Computed values

Q: What does LDA give for (Be, Si)-codoped GaN in the rocksalt structure (8.33% and 8.33% of cation sites, respectively) (zero stress, one Ga₄₀Be₄Si₄N₄₈ special quasirandom structure (SQS)) (remark: the same calculation in r2SCAN+rVV10 missed its lab check)?
A: The ΔE relative to wurtzite is 844.8 meV per formula unit.

Q: What does r2SCAN give for cubic Rh (Fm-3m) (under [110] uniaxial compressive stress) (remark: not checked against measurements; in r2SCAN an instability sets in before the peak)?
A: The ideal strength in compression (first peak of true stress vs. strain) is 123.1 GPa, the nominal compressive strain at the stress maximum is 17.3 % and the theoretical strength as a fraction of the modulus of elasticity E is 0.285.

Q: What does LAK on r2SCAN geometries give for an O atom (bonded to 1 In, 1 Ga and 1 Zn; 2.95 Å from the defect) at interstitial H (charge -1; as H on metal; nearest metals In at 1.9 Å, In at 2.1 Å, Ga at 2.8 Å, In at 3.0 Å and Ga at 3.0 Å) in amorphous In-Ga-Zn-O (In:Ga:Zn = 1:4:1) (remark: such values missed their lab check; a learned potential made the glass; usually not the lowest form at this charge)?
A: The C_Q (e²qQ/h) of ¹⁷O is 5.22 MHz.

Q: What does ωB97X-D3(BJ) give for the transition state of the gas-phase protolysis SiH(N(CH3)2)3 + HBr → SiHBr(N(CH3)2)2 + HN(CH3)2 (step 2 of the 2-step path with 2S+1 = 1)?
A: The r_H–N (bond formed during the reaction) is 1.02 Å and the MBO(H–N) for the bond formed during the reaction is 0.90.